When one H atom captured in an O vacancy in a-InGaZnO_x (In:Ga:Zn = 1:1:2) (mean over sites) is calculated with HSE06 + transition-state theory with r²SCAN prefactors (remark: a learned potential made the glass; not checked against measurements), the base-10 logarithm of the transition-state-theory rate (per second) of the lowest-barrier H hop between metal neighbors, q = +1, 100 °C is -10.8, the base-10 logarithm of the transition-state-theory rate (per second) of the lowest-barrier H hop between metal neighbors, q = +1, 250 °C is -3.9 and the base-10 logarithm of the transition-state-theory rate (per second) of the lowest-barrier H hop between metal neighbors, q = +1, 400 °C is -0.1.
We ran r²SCAN+rVV10 on the reaction [C4H10N]* + Hf(NMe2)4 → NMe2* + [C4H10N]Hf(NMe2)3 (Hf(NMe2)4 = tetrakis(dimethylamido)hafnium) at a full inhibitor layer of butylamine (bound by BuNH2 → C4H10N* + ½ H2; 6.1 per nm²) on clean Cu(111) surface (1.48 nm² cell) (remark: not checked against measurements; a surface atom is drawn up, over an unknown barrier; an inhibitor lifts off the surface, over an unknown barrier; includes a rearrangement of the surface; the top may be a constrained point on the way into the layer) and found that its E_TS relative to the separated reactants is 2.88 eV.
We ran PBE0-D3(BJ)//ωB97X-D3(BJ) on the gas-phase ligand-exchange reaction TiCl4 + SiH3N(CH3)2 → Ti(N(CH3)2)Cl3 + SiH3Cl (remark: not checked against measurements) and found that its enthalpy of the singlet transition state relative to the separated reactants at 298 K is 27.1 kJ/mol.
When a surface Ru atom (bonded to H, O and 9 Ru; 1.1 Å below the adsorbate-free surface's top heavy atom) beside reacted GeH4 (split into GeH3 (on Ru) and H (on Ru)) on Ru(0001), with a quarter layer of O in hcp hollows (2×2) (coverage 0.99 per nm²) is calculated with r²SCAN on r²SCAN+rVV10 geometries (remark: other products may be lower), the net Bader charge of the ruthenium atom in the ground state is 0.28 e and the Q_Bader of Ru (final state, incl. core-hole charge) is -0.04 e.
When Al substituting for Ge (Al(Ge)) in tetragonal GeO2 (charge 0, spin 1/2, about Cs symmetry, nucleus: O with 3 Ge at 1.86 to 1.92 Å, 2.65 Å from the atom with the most spin, mean of 2 alike) is calculated with DD-PBE0 on HSE06 geometries, the a_iso(¹⁷O) is -1.68 MHz, the anisotropic part b of the ¹⁷O hyperfine interaction (A∥ = a_iso + 2b) is -4.05 MHz, the oxygen-17 quadrupole coupling constant (QCC) is 7.59 MHz and the Voronoi atomic spin population ρ is 0.019 electrons.
When the gas-phase dissociative electron attachment e⁻ + SiH3O → Si(O)H2 + H⁻ (parent molecule: siloxy radical) is calculated with PBE0-D3(BJ)//ωB97X-D3(BJ) (remark: not checked against measurements), the minimum energy thermochemically required for the reaction at 0 K is 0.78 eV.
We ran r²SCAN+rVV10 on Ca-doped polar orthorhombic ZrO2 (Pca2₁) with Ca on 3.12% of cation sites and charge-compensating vacancies on 1.56% of O sites (clamped to the polar phase's (111) plane at -2% biaxial strain, in its own lowest orientation, one quasi-random Zr31CaO63 cell) and found that its average Bader charge of Ca is 1.58 e, its average Bader charge of Zr is 2.68 e and its average Bader charge of O is -1.34 e.
We ran PBE0-D3(BJ) on r²SCAN+rVV10 geometries on the reaction Si-H + H2S → Si-SH + H2 of one molecule with one Si-H bond in a-SiCN:H (39 at.% H, Si36N22C28H54) (at one 1.49 Å bond picked as typical, with the attacked Si bonded to H at 1.49, N at 1.74, N at 1.75 and C at 1.88 Å, and the leaving H to 1 Si) (remark: not checked against measurements; the glass is a bond-switching model) and found that its initial-state energy (molecule next to the bond) referenced to the free gas and the bare glass is -0.32 eV.
We ran r²SCAN+rVV10 on a loss peak (mostly the Si-H stretch of SiH bonded to three Si; the lower in wavenumber of 2 such) in the infrared difference spectrum (after less before, reacting groups only, field normal to the surface, 20 cm-1 line width) of the step SiH2Cl* → SiH* + HCl(g) (at two bonded surface atoms (Si-SiH2Cl and Si-H)) on Si(110) covered with hydrogen except at the reacting site (1.3 nm² cell) (remark: the product may have lower forms) and found that its harmonic vibrational frequency is 2129 cm⁻¹.
We ran harmonic transition-state theory on rev-vdW-DF2 on conversion of surface-bound cyclo[C(CHC)CCCHCHCH] to cyclo[C(CC)CCCHCHCH] by O adatoms, with OH* as co-product, on Mo(321) (remark: this method missed its lab check on barriers) and found that its log10 of the forward rate constant in s⁻¹ at 200 °C, per site at unit coverages is -5.0, its log10 of the forward rate constant in s⁻¹ at 300 °C, per site at unit coverages is -1.8, its log10 of the forward rate constant in s⁻¹ at 400 °C, per site at unit coverages is 0.5 and its log10 of the backward rate constant in site⁻¹ s⁻¹ at 300 °C and unit coverages is 3.1.
We ran r²SCAN on r²SCAN+rVV10 geometries on an I atom (bonded to 2 Ni and 2 Al of the surface) of reacted TiI4 (split into I3Ti (on Ni) and I (on Al and Ni)) on bare NiAl(110) (coverage 1.08 per nm²) (remark: other products may be lower) and found that its net Bader charge of the iodine atom in the ground state is -0.45 e, its Q_Bader of I (final state, incl. core-hole charge) is -0.06 e and its adsorbate Bader electron gain in the core-hole state (overstates charge transfer) is 0.68.
We ran r²SCAN+rVV10 on a hafnium film strained to the in-plane lattice constant of bare MgO(100) (3 monolayers) and found that its E_vac − E_F is 4.28 eV, its d_min between first-ML atoms and substrate O is 2.38 angstrom, its magnitude of the Hirshfeld spin moment per top-layer atom is 0.49 Bohr magnetons and its first moment of the top layer's d-projected DOS relative to E_F is 1.72 eV.